Calculated properties

| compound | symmetry | system | theory | remark | result |
|---|---|---|---|---|---|
| ordered Si₀.₅Ge₀.₅O₂ | P2₁ | +3% biaxial strain in the (001) plane, other dimensions held | PW91 | doubtful | m_h* (harmonic average over directions) 2.748 m0 |
| ordered MoS₀.₅Se₁.₅ | - | 2D form, +1.5% biaxial strain in its plane | HSE06@PBE | doubtful | electron affinity (EA) 3.46 eV |
| Al5P4As | I-4 | -2% biaxial strain in the (001) plane | GFN1-xTB (tight binding) | - | total energy per atom referenced to zero strain 5.579 meV atom⁻¹; direction-averaged in-plane stress σ_ip (positive for tension) -2.139 GPa |
| GeLi₈O₆ | P6₃cm | +4.5% uniaxial strain along [1-100] | DFT-r2SCAN | - | m_h* (harmonic average over directions) 2.344 m0; total energy per atom referenced to zero strain 7.047 meV atom⁻¹; uniaxial normal stress (compression negative) 5.281 GPa |